At the r2SCAN level, tetragonal B₂Os₂Y (space group I4/mmm, #139) shows a ΔHf of -0.5 eV atom⁻¹.